## InGaZnO4 in the amorphous phase, O atom (neighbours Zn at 1.92 Å (which has 4 O), In at 2.08 Å (5 O), In at 2.08 Å (5 O); 3.91 Å from the defect) at an O vacancy (charge 0; the missing O was bonded to 2 In and 2 Zn; nearest metals In at 1.4 Å, Zn at 1.8 Å, In at 2.4 Å, Zn at 2.8 Å and In at 3.8 Å)
r2SCAN meta-GGA results
remark: such values missed their lab check; a learned potential made the glass
quadrupole coupling C_Q of ¹⁷O: -2.92 MHz
field-gradient asymmetry η: 0.46

## In2O3 in the amorphous phase, O atom (bonded to 4 In; 3.85 Å from the defect) at an O vacancy holding one H (charge +1; as H on metal; the missing O was bonded to 3 In; nearest metals In at 2.3 Å, In at 2.7 Å, In at 2.8 Å, In at 2.8 Å and In at 3.6 Å)
r2SCAN meta-GGA results
remark: such values missed their lab check; a learned potential made the glass
quadrupole coupling C_Q of ¹⁷O: 1.64 MHz
field-gradient asymmetry η: 0.86